## GaInO4Zn in R3m, Gd_Ga, ordered model, neutral, 1e20 defects/cm³, averaged over directions
PBEsol (partly with r2SCAN force constants) + T-matrix and Boltzmann transport results
remark: the same calculation in r2SCAN missed its lab check; the real, disordered material conducts heat much less well; probably a little high, from the phonon mesh
suppression of the phonon thermal conductivity at room temperature: 19 %
increase in thermal resistivity at room temperature: 11 m K/kW

## zinc-blende Si0.5Ge0.5, (C_Si–V_Ge) defect complex, an ordered alloy, net spin 1 μB at charge -1 and 0 μB at charge -2
DD-r2SCAN + one-dimensional multiphonon theory with HSE06 coupling results
remark: the same atoms are lower as another defect; from an extrapolated curve; other routes probably dominate; such values missed their lab check badly, and real capture can be far faster
hole-capture cross section of the -2 charge state at room temperature, direct multiphonon process: 3.2e-21 cm²